Compound	Space group	Theory	Result
monoclinic Li2FeSiO4	P2_1/c, no. 14	r2SCAN+U	mean on site force constant (Li) 82 N/m; mean on site force constant (Fe) 180 N/m; mean on site force constant (Si) 723 N/m; mean on site force constant (O) 283 N/m
orthorhombic TcCl4	Pbca, no. 61	r2SCAN+rVV10	mean on site force constant (Tc) 303 N/m; mean on site force constant (Cl) 105 N/m
monoclinic KNa3WO5	C2/m, no. 12	r2SCAN meta-GGA	mean on site force constant (K) 40 N/m; mean on site force constant (Na) 74 N/m; mean on site force constant (W) 821 N/m; mean on site force constant (O) 220 N/m
rhombohedral BaNi12B6	R-3m, no. 166	r2SCAN meta-GGA	mean on site force constant (Ba) 108 N/m; mean on site force constant (Ni) 190 N/m; mean on site force constant (B) 163 N/m
Mg2Mo3O8	P63mc	r2SCAN+U	mean on site force constant (Mg) 182 N/m; mean on site force constant (Mo) 593 N/m; mean on site force constant (O) 250 N/m
orthorhombic BaCuV2O7	Pnma, no. 62	r2SCAN meta-GGA	mean on site force constant (Ba) 89 N/m; mean on site force constant (Cu) 194 N/m; mean on site force constant (V) 784 N/m; mean on site force constant (O) 245 N/m
orthorhombic TbB3O6	Pbcn, no. 60	r2SCAN meta-GGA	mean on site force constant (Tb) 214 N/m; mean on site force constant (B) 594 N/m; mean on site force constant (O) 400 N/m
double perovskite Ca2GaTaO6	-	r2SCAN meta-GGA	mean on site force constant (Ca) 124 N/m; mean on site force constant (Ga) 256 N/m; mean on site force constant (Ta) 531 N/m; mean on site force constant (O) 208 N/m